formula; symmetry; functional; volume [Å³ per atom]
W2O5; P2/m; r2SCAN+U; 13.4